Simulation summary

alpha-iron disilicide; DFT-r2SCAN; permittivity at 633 nm (ε1): 17; permittivity at 633 nm (ε2): 16